Simulation summary

With r²SCAN, we obtain for La5Y3O12 (space group I2_12_12_1, No. 24) a h⁺ polaron eff. mass of 6.2 m_0. Calculations on amorphous Ba0.9Hf0.1O1.1 in contact with InAlAs2 with r2SCAN with hybrid band edges (remark: a learned potential made the glass; this method failed its lab check) yield a conduction band discontinuity ΔEc (positive if higher in Ba0.9Hf0.1O1.1) of 1.152 eV. Calculations on the V_Nb defect in ZnZrNb2O8 (space group P2, No. 3) (Wyckoff position 1d (0.5, 0.89, 0.5), growth conditions most favorable for the defect) with r2SCAN with HSE06 band edges (remark: further charges may be stable) yield an E_form at the VBM (q = -4) of 15.48 eV. Calculations on V2MoMn3B4 (space group Amm2, No. 38) with r2SCAN with spin–orbit coupling yield a magnetocrystalline anisotropy constant of 0.026 MJ/m³ and a magnetocrystalline energy of 0.0052 meV per magnetic atom. Calculations on K2Li2US4 (space group C2/m, No. 12) with r²SCAN yield a VBM-referenced center of mass of the occupied K 3p partial DOS of -14.39 eV and a VBM-referenced center of mass of the occupied U 5f partial DOS of -0.88 eV. With HSE06 with spin–orbit coupling, we obtain for p-type transport in half-Heusler TiIrSb a maximum power factor per unit relaxation time (PF/τ) for Seebeck magnitudes ≥ 100 μV/K at 300 K of 11 ×10¹⁰ W/(m K² s). With r2SCAN with spin–orbit coupling, we obtain for CuCrRhSe4 (space group Imma) a Cr orbital magnetic moment (spin quantization axis along c) of -0.002 Bohr magnetons, a m_orb(Cu) for M ∥ a of 0.006 Bohr magnetons, a m_orb(Cr) for M ∥ a of -0.008 Bohr magnetons and a m_orb(Rh) for M ∥ a of 0.010 Bohr magnetons. Calculations on Na2LiCrBr6 (space group R3) with r2SCAN with spin–orbit coupling yield a magnetocrystalline anisotropy constant of -0.0098 MJ/m³ and a magnetocrystalline energy of -0.016 meV per magnetic atom.